Calculated properties

At the r2SCAN meta-GGA level, rhombohedral CaIn$_4$MgS$_8$ [No. 160] shows an average Bader charge of Ca of 1.51 e, an average Bader charge of Mg of 1.70 e, an average Bader charge of In of 1.44 e and an average Bader charge of S of -1.12 e.
At the r2SCAN+rVV10 level, monoclinic Br$_5$In$_2$Sc [No. 15] shows an average Bader charge of Sc of 1.91 e, an average Bader charge of In of 0.74 e and an average Bader charge of Br of -0.68 e.
At the r2SCAN meta-GGA level, orthorhombic GaMgPd$_3$ [No. 63] shows an average Bader charge of Mg of 1.61 e, an average Bader charge of Pd of -0.69 e and an average Bader charge of Ga of 0.45 e.
According to r2SCAN meta-GGA, orthorhombic RuScV [No. 63] has an average Bader charge of Sc of 1.45 e, an average Bader charge of V of 0.35 e and an average Bader charge of Ru of -1.80 e.
At the r2SCAN meta-GGA level, ScCuBeP2 [P3m1] shows an average Bader charge of Sc of 1.68 e, an average Bader charge of Cu of 0.22 e, an average Bader charge of Be of 1.61 e and an average Bader charge of P of -1.76 e.
According to r2SCAN meta-GGA, monoclinic Ni$_5$Pd$_5$Pt$_2$ [No. 12] has an average Bader charge of Ni of 0.35 e, an average Bader charge of Pd of -0.15 e and an average Bader charge of Pt of -0.49 e.
According to r2SCAN meta-GGA, cubic InZnZr$_6$ [No. 200] has an average Bader charge of Zr of 0.51 e, an average Bader charge of Zn of -1.47 e and an average Bader charge of In of -1.62 e.
At the r2SCAN meta-GGA level, Na2Pb(CO3)2 [R-3] shows an average Bader charge of Na of 0.89 e, an average Bader charge of Pb of 1.52 e, an average Bader charge of C of 2.34 e and an average Bader charge of O of -1.33 e.
According to r2SCAN meta-GGA, Ti2InC [P63/mmc] has an average Bader charge of Ti of 1.48 e, an average Bader charge of In of -0.83 e and an average Bader charge of C of -2.13 e.
At the r2SCAN meta-GGA level, Ir2InSi2 [I4/mmm] shows an average Bader charge of Ir of -2.24 e, an average Bader charge of In of 0.73 e and an average Bader charge of Si of 1.87 e.
According to r2SCAN meta-GGA, rhombohedral HfPScSe [No. 160] has an average Bader charge of Sc of 1.55 e, an average Bader charge of Hf of 1.79 e, an average Bader charge of P of -1.99 e and an average Bader charge of Se of -1.35 e.
At the r2SCAN meta-GGA level, Sc6IrZn5 [Cmmm] shows an average Bader charge of Sc of 1.49 e, an average Bader charge of Ir of -2.56 e and an average Bader charge of Zn of -1.27 e.